Simulation summary

Calculations on Th2Se3S [Pmc21] with r²SCAN+rVV10 yield a net spin moment of 0.0 μB/atom.